DFT results

## amorphous InGaZnO_x (In/Ga/Zn molar ratio 2/2/1), In atom (bonded to 6 O; 3.57 Å from the defect) at interstitial H (charge -1; as H on metal; nearest metals Zn at 1.6 Å, In at 2.0 Å, In at 3.3 Å, Ga at 3.4 Å and In at 3.6 Å)
HSE06 on r2SCAN geometries results
remark: such values missed their lab check, which had only other elements; a learned potential made the glass; usually not the lowest form at this charge; includes a lasting rearrangement of the glass
C_Q (e²qQ/h) of ¹¹⁵In: 165 MHz

## reduced-density amorphous InGaZnO₄ (ρ = 5.53 g cm⁻³), In atom (bonded to 4 O at 2.01 to 2.12 Å), defect-free, quenched sample 5
DFT-r2SCAN results
remark: such values missed their lab check, which had only other elements; a learned potential made the glass
C_Q (e²qQ/h) of ¹¹⁵In: -276 MHz
quadrupolar asymmetry parameter ηQ: 0.63